First-principles data

the (211) Ga1 Ge2 Pt1 Th1 surface [I4mm, tetragonal] was studied in r2SCAN+rVV10, where its surface energy per unit area equals 1.2 J/m2.